Calculated properties

formula & system & theory & remark & result \\
\hline
Si(100)-(2×1), with one F on each dimer atom & one impact of a neutral 5 eV Cl atom, incident along the normal, aimed at a point 0.1 Å from the highest Si atom, on a line that passes 0.59 Å from F 1.5 Å above the top and 0.10 Å from Si at the top, slab at 0 K, depths below the host's highest atom, negative above it & r2SCAN molecular dynamics & one trajectory, not a mean & projectile depth at 90.1 fs -1.72 angstrom; projectile depth at 118 fs -1.14 angstrom; projectile depth at 197.8 fs -0.66 angstrom; projectile depth at 239.4 fs -1.22 angstrom; projectile depth at 279.4 fs -1.73 angstrom; projectile depth at 360.5 fs -2.34 angstrom \\
non-crystalline SiO2 having 1.4 free OH groups per nm² of surface & one impact of a neutral 35 eV Ar atom, incidence along the surface normal, impact parameter 0.34 Å with respect to O at 0.6 Å depth and 1.46 Å with respect to Si at 1.2 Å depth, surface temperature 0 K, depth counted downward from the top host atom & r2SCAN molecular dynamics & one trajectory, not a mean; a learned potential made the glass & projectile depth at 38.3 fs 0.46 angstrom; projectile depth at 51.6 fs 0.87 angstrom; projectile depth at 92.1 fs 1.96 angstrom; projectile depth at 135.4 fs 2.99 angstrom; projectile depth at 216.9 fs 3.67 angstrom; projectile depth at 325.6 fs 2.78 angstrom \\